DFT results

| Crystal | Symmetry | Functional | Remark | Longitudinal optical phonon frequency at the Γ point [cm⁻¹] | expt. |
|---|---|---|---|---|---|
| rutile MnF2 | P42/mnm | BLYP | the highest of several in any direction | 440 | - |
| ilmenite-type manganese(II) titanate | - | r2SCAN+rVV10 | the highest of several in any direction; with HSE06's ε∞ | 774 | - |
| LaVO4 | P21/c | r2SCAN0 | the highest of several in any direction | 990 | - |
| alpha-copper gallium oxide | - | DFT-HSE06 | the highest of several in any direction | 764 | - |
| titanium trisulfide | P2₁/m | PBE0 | the highest of several in any direction | 596 | - |
| RbClO3 | R3m | HSEsol | the highest of several in any direction | 1089 | - |
| HoPO4 | I41/amd | BLYP | the highest of several in any direction | 1117 | - |
| rocksalt ytterbium monosulfide | - | PBE+D3 | the same as its TO mode, since it is a metal in this method | 239 | zone-centre LO phonon 276 cm⁻¹ (77 K, IR) |